Computed values

Calculations on a surface P atom (bonded to 3 In, and to O of the adsorbate; 0.1 Å below the adsorbate-free surface's top heavy atom) beside adsorbed atomic O on bare, unpassivated (110) InP (θ = 0.68 nm⁻²) with r2SCAN+rVV10 yield a shortest bond length P-In of 2.56 Å, a longest bond length P-In of 2.61 Å and a bond length P-O (to the adsorbate) of 1.51 Å.